- In2Al2SbAs3 (Cm): DFT (PBEsol) isotropic shear modulus μ (Hill approximation) 30.00 GPa, Young's modulus E in the Hill approximation 76.90 GPa, Poisson's ratio from the Hill-averaged bulk and shear moduli 0.282, Vickers hardness (empirical model) 4.529 GPa, longitudinal wave velocity of the polycrystalline aggregate 4.499 km s⁻¹
- MgSnF6 (Fm-3m): DFT (PBEsol) isotropic shear modulus μ (Hill approximation) 37.44 GPa, Young's modulus E in the Hill approximation 96.51 GPa, C11 186.4 GPa, C12 21.11 GPa, C44 20.61 GPa
- Be5Zn (F-43m): MACE-MPA-0 (machine-learned potential) isotropic shear modulus μ (Hill approximation) 115.1 GPa, Young's modulus E in the Hill approximation 261.3 GPa, C11 270.0 GPa, C12 43.80 GPa, C44 116.5 GPa, Poisson's ratio from the Hill-averaged bulk and shear moduli 0.135
- HfRuI2Br4 (C2/m): rVV10 isotropic shear modulus μ (Hill approximation) 8.21 GPa, Young's modulus E in the Hill approximation 21.29 GPa, highest Gamma-point phonon wavenumber of the calculated cell 228.9 cm⁻¹, Poisson's ratio from the Hill-averaged bulk and shear moduli 0.296
- Ti2PtNiAl2 (P-6m2): PET-OMat-S (machine-learned potential) isotropic shear modulus μ (Hill approximation) 45.55 GPa, Young's modulus E in the Hill approximation 123.8 GPa, C11 264.2 GPa, C12 121.3 GPa, C13 100.5 GPa, C33 174.9 GPa
- NaLaHfSnO6 (R3): DFT (PBEsol) isotropic shear modulus μ (Hill approximation) 66.35 GPa, Young's modulus E in the Hill approximation 173.2 GPa, C11 273.1 GPa, C12 121.3 GPa, C13 91.86 GPa, C33 201.6 GPa
- CsScTe2 (P6_3/mmc): PET-MAD-S 1.6 (machine-learned potential) isotropic shear modulus μ (Hill approximation) 20.11 GPa, Young's modulus E in the Hill approximation 49.74 GPa, C11 54.29 GPa, C12 16.71 GPa, C13 19.42 GPa, C33 64.93 GPa
- Ga5PAs2Sb2 (Imm2): PET-OMat-S (machine-learned potential) isotropic shear modulus μ (Hill approximation) 34.23 GPa, Young's modulus E in the Hill approximation 85.00 GPa, Poisson's ratio from the Hill-averaged bulk and shear moduli 0.242, Vickers hardness (empirical model) 5.168 GPa, longitudinal wave velocity of the polycrystalline aggregate 4.475 km s⁻¹, S-wave velocity of the polycrystalline material 2.612 km s⁻¹
- SrCdSi (P63/mmc): PET-MAD-S 1.6 (machine-learned potential) isotropic shear modulus μ (Hill approximation) 37.44 GPa, Young's modulus E in the Hill approximation 89.50 GPa, C11 127.5 GPa, C12 31.85 GPa, C13 22.88 GPa, C33 60.56 GPa
- Hf2MoPt (Fm-3m): PET-OMAD-S (machine-learned potential) isotropic shear modulus μ (Hill approximation) 77.85 GPa, Young's modulus E in the Hill approximation 203.8 GPa, C11 287.2 GPa, C12 122.7 GPa, C44 75.02 GPa, Poisson's ratio from the Hill-averaged bulk and shear moduli 0.309
- WNbMo4 (P-3m1): HISS isotropic shear modulus μ (Hill approximation) 127.9 GPa, Young's modulus E in the Hill approximation 333.9 GPa, C11 460.8 GPa, C12 200.3 GPa, C13 216.6 GPa, C33 391.6 GPa
- DyTi2Co2 (I4/mmm): SevenNet-0 (machine-learned potential) (remark: doubtful: it relaxed to a cell whose proportions differ from the given one's by over 8%) isotropic shear modulus μ (Hill approximation) 30.51 GPa, Young's modulus E in the Hill approximation 84.87 GPa, C11 145.3 GPa, C12 110.8 GPa, C13 116.9 GPa, C33 208.9 GPa
- GaNbO4 (P2/c): PET-OMAD-S (machine-learned potential) isotropic shear modulus μ (Hill approximation) 73.64 GPa, Young's modulus E in the Hill approximation 196.3 GPa, Poisson's ratio from the Hill-averaged bulk and shear moduli 0.333, longitudinal wave velocity of the polycrystalline aggregate 7.053 km s⁻¹, S-wave velocity of the polycrystalline material 3.529 km s⁻¹, Debye temperature derived from elastic moduli 536.4 K
- Zn4S2SeTe (R3m): DFT (PBEsol) isotropic shear modulus μ (Hill approximation) 29.49 GPa, Young's modulus E in the Hill approximation 76.87 GPa, C11 111.3 GPa, C12 43.90 GPa, C13 38.46 GPa
- InGaAlBAs3N (P1): DFT (PBEsol) isotropic shear modulus μ (Hill approximation) 48.31 GPa, Young's modulus E in the Hill approximation 123.5 GPa, highest Gamma-point phonon wavenumber of the calculated cell 849.0 cm⁻¹, mixing energy relative to InGaAlBAs4 and InGaAlBN4 in the I-4 structure 94.43 meV per atom, Poisson's ratio from the Hill-averaged bulk and shear moduli 0.279, longitudinal wave velocity of the polycrystalline aggregate 5.430 km s⁻¹
- B4AsP3 (Cm): PET-OMAD-S (machine-learned potential) isotropic shear modulus μ (Hill approximation) 126.3 GPa, Young's modulus E in the Hill approximation 297.1 GPa, highest Gamma-point phonon wavenumber of the calculated cell 768.7 cm⁻¹, mixing energy relative to BP and BAs in the P63mc structure 13.15 meV per atom, Poisson's ratio from the Hill-averaged bulk and shear moduli 0.176, Vickers hardness (empirical model) 19.07 GPa
- Zr6AgIn (Pm-3): SevenNet-l3i5 (machine-learned potential) isotropic shear modulus μ (Hill approximation) 23.03 GPa, Young's modulus E in the Hill approximation 63.82 GPa, C11 147.9 GPa, C12 65.21 GPa, C44 15.24 GPa, Poisson's ratio from the Hill-averaged bulk and shear moduli 0.385
- PbGe4 (R3m): PET-OMat-S (machine-learned potential) isotropic shear modulus μ (Hill approximation) 24.66 GPa, Young's modulus E in the Hill approximation 62.65 GPa, C11 79.61 GPa, C12 26.45 GPa, C13 26.89 GPa, C33 89.49 GPa
- MgZn3SeTe2S (Pm): PET-OMat-S (machine-learned potential) isotropic shear modulus μ (Hill approximation) 19.82 GPa, Young's modulus E in the Hill approximation 51.92 GPa, Poisson's ratio from the Hill-averaged bulk and shear moduli 0.310, longitudinal wave velocity of the polycrystalline aggregate 3.968 km s⁻¹, S-wave velocity of the polycrystalline material 2.083 km s⁻¹, Debye temperature derived from elastic moduli 232.2 K
- CaLaPdCu (F-43m): MACE-MPA-0 (machine-learned potential) isotropic shear modulus μ (Hill approximation) 18.75 GPa, Young's modulus E in the Hill approximation 50.13 GPa, C11 85.75 GPa, C12 33.85 GPa, C44 15.05 GPa, Poisson's ratio from the Hill-averaged bulk and shear moduli 0.337
- Ag2ZnGeTe4 (I-42m): PET-OMat-S (machine-learned potential) isotropic shear modulus μ (Hill approximation) 15.43 GPa, Young's modulus E in the Hill approximation 40.93 GPa, C11 51.58 GPa, C12 32.14 GPa, C13 33.44 GPa, C33 53.24 GPa
- Al2GaSbAs2 (P1): MACE-MPA-0 (machine-learned potential) isotropic shear modulus μ (Hill approximation) 31.63 GPa, Young's modulus E in the Hill approximation 81.47 GPa, highest Gamma-point phonon wavenumber of the calculated cell 319.7 cm⁻¹, mixing energy relative to Al2GaSb3 and Al2GaAs3 in the R3 structure 17.96 meV per atom, Poisson's ratio from the Hill-averaged bulk and shear moduli 0.288, Vickers hardness (empirical model) 4.776 GPa
- BaCaAg4Si4 (Cmmm): MACE-MPA-0 (machine-learned potential) isotropic shear modulus μ (Hill approximation) 32.08 GPa, Young's modulus E in the Hill approximation 83.37 GPa, Poisson's ratio from the Hill-averaged bulk and shear moduli 0.299, longitudinal wave velocity of the polycrystalline aggregate 4.440 km s⁻¹, S-wave velocity of the polycrystalline material 2.376 km s⁻¹, Debye temperature derived from elastic moduli 286.0 K
- InGa5Sb6 (P3m1): MACE-MPA-0+D3(BJ) (machine-learned potential) isotropic shear modulus μ (Hill approximation) 24.46 GPa, Young's modulus E in the Hill approximation 63.55 GPa, C11 85.35 GPa, C12 39.85 GPa, C13 28.99 GPa, C33 108.8 GPa
- In2Ga3As4Sb (R3m): PET-OMAD-S (machine-learned potential) isotropic shear modulus μ (Hill approximation) 26.27 GPa, Young's modulus E in the Hill approximation 67.59 GPa, C11 87.03 GPa, C12 33.74 GPa, C13 31.38 GPa, C33 109.2 GPa
- GaAl3BAs5 (R3m): DFT (PBEsol) isotropic shear modulus μ (Hill approximation) 43.08 GPa, Young's modulus E in the Hill approximation 109.0 GPa, C11 135.1 GPa, C12 48.15 GPa, C13 40.91 GPa
- Hf2S (P63/mmc): DFT (PBEsol) isotropic shear modulus μ (Hill approximation) 81.60 GPa, Young's modulus E in the Hill approximation 206.2 GPa, C11 217.9 GPa, C12 91.44 GPa, C13 102.3 GPa, C33 294.3 GPa
- Zr2PbGeS6Se2 (Cm): PET-OMat-S+D3(BJ) (machine-learned potential) isotropic shear modulus μ (Hill approximation) 18.00 GPa, Young's modulus E in the Hill approximation 44.35 GPa, highest Gamma-point phonon wavenumber of the calculated cell 510.5 cm⁻¹, Poisson's ratio from the Hill-averaged bulk and shear moduli 0.232
- In2BAl2Sb5 (Imm2): DFT (PBEsol) isotropic shear modulus μ (Hill approximation) 28.10 GPa, Young's modulus E in the Hill approximation 71.77 GPa, Poisson's ratio from the Hill-averaged bulk and shear moduli 0.277, Vickers hardness (empirical model) 4.243 GPa, longitudinal wave velocity of the polycrystalline aggregate 4.162 km s⁻¹, S-wave velocity of the polycrystalline material 2.311 km s⁻¹
- CaCdF4 (P4/mmm): DFT (PBEsol) isotropic shear modulus μ (Hill approximation) 35.90 GPa, Young's modulus E in the Hill approximation 95.95 GPa, highest Gamma-point phonon wavenumber of the calculated cell 393.5 cm⁻¹, mixing energy relative to CaF2 and CdF2 in the Fm-3m structure 2.369 meV per atom, Poisson's ratio from the Hill-averaged bulk and shear moduli 0.337, longitudinal wave velocity of the polycrystalline aggregate 5.520 km s⁻¹
- YScZnIn (F-43m): SevenNet-l3i5 (machine-learned potential) isotropic shear modulus μ (Hill approximation) 18.30 GPa, Young's modulus E in the Hill approximation 50.07 GPa, C11 74.11 GPa, C12 57.56 GPa, C44 30.90 GPa, Poisson's ratio from the Hill-averaged bulk and shear moduli 0.368
- In6AlAs6Bi (R3m): DFT (PBEsol) isotropic shear modulus μ (Hill approximation) 25.05 GPa, Young's modulus E in the Hill approximation 64.96 GPa, C11 92.07 GPa, C12 35.74 GPa, C13 30.90 GPa, C33 100.2 GPa